First-principles data

hybrid DFT (HSE06) run on beta-Ga2O3 in C2/m, Os on Ga's site, charge +2, spin 3/2, on the Ga site with 6 O at a mean 2.00 Å, about Cs symmetry, nucleus: Os with 6 O at 1.92 to 2.00 Å, part of the defect and with the most spin (remark: transition-metal guests' couplings missed their lab check; much of the isotropic part may be the PAW potential's error; the PAW potential made test molecules' isotropic parts too large; the orbital term is left out, and may be large; the isotropic part lacks core polarization; in a test radical the isotropic part was over 25% off the all-electron value) finished: isotropic part of the ¹⁸⁹Os hyperfine tensor = -315 MHz